DFT results

We ran r2SCAN+rVV10 on polar orthorhombic Hf0.5Zr0.5O2 (space group Pca2_1) with 3.12% of the cations replaced by Gd and 1.56% of the anions replaced by F (stress-free, one quasi-random Zr16Hf15GdO63F cell) and found that its Z*(Gd), mean is 4.03 e, its Z*(Hf), mean is 5.24 e, its Z*(Zr), mean is 5.32 e, its Z*(O), mean is -2.64 e and its Z*(F), mean is -1.57 e.
When the reaction HCOOH → CHO2* + H* (by C-H scission) on clean Ru(0001) (1.01 nm² cell, gas at 10 Pa) is calculated with transition-state theory on optB88-vdW//r2SCAN+rVV10 (remark: r2SCAN+rVV10 missed its lab check on sticking probabilities; a lower path may exist; assumes that the H is carried off; the saddle may be that of another motion), the log10 of the site-normalized net reaction rate in s⁻¹ at 150 °C, with competing channels neglected is 4.1, the log10 of the site-normalized net reaction rate in s⁻¹ at 250 °C, with competing channels neglected is 3.2, the log10 of the site-normalized net reaction rate in s⁻¹ at 350 °C, with competing channels neglected is 2.6 and the log10 of the site-normalized net reaction rate in s⁻¹ at 450 °C, with competing channels neglected is 2.2.
We ran LAK ΔSCF on r2SCAN geometries on a Zn atom (with a share of the trapped electrons; neighbours O at 1.85 and 2.05 Å; nearest metal In at 2.53 Å; 2.18 Å from the defect) at an O vacancy (charge 0; the missing O was bonded to 1 In and 2 Zn; nearest metals In at 2.0 Å, Zn at 2.2 Å, Zn at 2.6 Å, Ga at 3.1 Å and Ga at 3.3 Å) in low-density amorphous structure of InGaZnO4 at 4.75 grams per cubic centimetre (remark: not checked against measurements; a learned potential made the glass; includes a lasting rearrangement of the glass) and found that its Zn 2p XPS binding energy shift vs. the mean over Zn atoms in the defect-free film is 0.36 eV.
We ran DFT (r2SCAN) on the N_{O}-F_{O} complex in ordered Hf0.5Zr0.5O2 (space group Pc) (an ordered alloy, in its lowest form at each charge) (remark: not checked against measurements) and found that its relaxation volume for q = +2, EF at the VBM is 5.7 Å³, its relaxation volume ΔV_rel of the +2 charge state, Fermi energy at the conduction band edge is 9.9 Å³, its gradient of formation energy against tensile biaxial strain, (001) plane, charge +2, p-type limit (EF at VBM) is -74 meV/% and its slope of defect formation energy vs. tensile strain, uniaxial stress along [100], charge +2, Fermi level at the valence band edge is -7 meV/%.
When the band of the rock of CH3 bonded to N (mixed with the C-C stretch of CH bonded to two C and Hf; the 2nd highest in wavenumber of 3 such; 3 modes per cell) at the reacting site after the step O-H* + HfCp(NMe2)3 → O-Hf(C5H5)(NMe2)2* + HNMe2 on hydroxylated (101) face of α-cristobalite SiO2 with 4.9 OH nm⁻² present as single silanols (1.6 nm² cell) is calculated with DFT (PBEsol) (remark: such values missed their lab check in r2SCAN+rVV10; the product may have lower forms), the ω_harm (intensity-weighted mean) is 1092 1/cm.
When a Zn atom (bonded to 4 O; to 5 O without the defect; 2.43 Å from the defect) at interstitial H (charge -1; as a hydroxyl; nearest metals Zn at 2.4 Å, Zn at 2.5 Å, Zn at 2.6 Å, Ga at 2.6 Å and Zn at 3.0 Å) in amorphous indium gallium zinc oxide with an atomic ratio of In:Ga:Zn = 1:3:6 is calculated with HSE06 on r2SCAN geometries (remark: such values missed their lab check; a learned potential made the glass; metals trap two of the electrons, and in HSE06 such forms are almost never as stable as charge +1; includes a lasting rearrangement of the glass), the ⁶⁷Zn quadrupole coupling constant (C_Q) is -23.2 MHz.
When an isolated Mn atom on suspended single-layer h-BN containing a V_B, strained 6% biaxially in tension is calculated with HSE06+rVV10 on r2SCAN+rVV10 geometries (remark: not checked against measurements; this method shows no barrier at that structure), the cross-layer diffusion barrier starting at the landing site is -0.01 eV.
When the gas-phase dissociative electron attachment e⁻ + HfH(NMe2)3 → Hf(NMe2)3 + H⁻ is calculated with PBE0-D3(BJ)//ωB97X-D3(BJ) (remark: not checked against measurements), the thermodynamic threshold energy at 0 K is 2.82 eV.
We ran r2SCAN molecular dynamics on the recoil ejection of Cl from the surface of clean Si(100)-p(2×2) buckled-dimer surface after addition of 5.1 Cl atoms per nm² (kick along the outward normal to the Cl atom, which has 1 Cl-Si bond to the surface and is outermost, 1.18 nm² cell at 0 K, one trajectory after a recoil of 5.105 eV) and found that its surface-normal KE of Cl (t = 10.13 fs) is 4.12 eV, its surface-normal KE of Cl (t = 22.49 fs) is 2.74 eV, its surface-normal KE of Cl (t = 37.92 fs) is 1.63 eV, its surface-normal KE of Cl (t = 58.24 fs) is 0.88 eV, its surface-normal KE of Cl (t = 82.09 fs) is 0.55 eV and its surface-normal KE of Cl (t = 113.89 fs) is 0.39 eV.
We ran DFT (PBEsol) on the band of the N-H stretch of hydrogen-bonded NH2 bonded to two Si (the higher in wavenumber of 2 such; one mode per cell) at the reacting site before the step N-MoF5* + N2H4 → N-MoF4(NHNH2)* + HF (earlier: MoF6 binds at N-H and loses F as HF; one surface proton had also moved) on β-Si3N4(0001) with 6.0 NH2 and 6.0 NH per nm² (1.5 nm² cell) (remark: not checked against measurements) and found that its surface-normal component of the infrared intensity per cell is 180 km/mol.
We ran HSE06 on r2SCAN geometries on a Ga atom (bonded to 4 O; 3.13 Å from the defect) at an O vacancy (charge 0; the missing O was bonded to 3 Ga; nearest metals Ga at 1.1 Å, Ga at 1.7 Å, Ga at 2.6 Å, Ga at 3.1 Å and Ga at 3.5 Å) in am-Ga2O3 (remark: such values missed their lab check; a learned potential made the glass) and found that its gallium-71 quadrupolar coupling C_Q is -13.2 MHz.
When W migration by the vacancy mechanism in Ti2N (space group P42/mnm) (on Ti's site, paired with a vacancy of Ti, rich limits set by the pure elements or spontaneous vacancies, ignoring other compounds) is calculated with DFT (r2SCAN) (remark: this method missed its lab check; diffusion in real samples may be far faster), the diffusion activation energy at the equilibrium vacancy concentration under Ti-rich conditions is 7.24 eV and the diffusion activation energy at the equilibrium vacancy concentration under N-rich conditions is 5.04 eV.
We ran ωB97M-V//PBE0-D3(BJ) on the gas-phase reaction AsMe2(NHMe) → AsMe2 + NHMe (remark: not checked against measurements) and found that its bond strength as the dissociation enthalpy at T = 298 K is 260.7 kJ mol⁻¹, its Gibbs free energy change of the reaction at 298 K and 1 bar is 208 kJ mol⁻¹, its Gibbs free energy change of the reaction at 500 K and 1 bar is 172 kJ mol⁻¹ and its Gibbs free energy change of the reaction at 700 K and 1 bar is 136 kJ mol⁻¹.
We ran DFT (LDA) on wurtzite GaN with Be on 2.08% of the cation sites and O on 2.08% of the anion sites (stress-free, one quasi-random Ga47BeN47O cell, single domain) (remark: not checked against measurements) and found that its C11 is 356 GPa, its C12 is 133 GPa, its C13 is 98 GPa, its C33 is 406 GPa and its C44 is 95 GPa.
We ran rev-vdW-DF2//r2SCAN+rVV10 on TiN(111), with a full layer of O in the places of the next N, after adsorbing 9.7 Cl per nm² (0.93 nm² cell) (remark: a rebuilt layer, which a real surface needn't reach) and found that its surface work function is 6.04 eV and its ΔΦ relative to the unmodified surface is 0.24 eV.
We ran hybrid DFT (HSE06) on As_{i} in diamond-cubic germanium (charge -1) (remark: from a small supercell, whose images affect the defect strongly) and found that its smallest eigenvalue of the on-site force-constant matrix of As is 6.7 eV/Å², its As self-force constant in the principal direction of intermediate stiffness is 10.0 eV/Å² and its on-site spring constant k_max of arsenic in the direction of greatest stiffness is 16.6 eV/Å².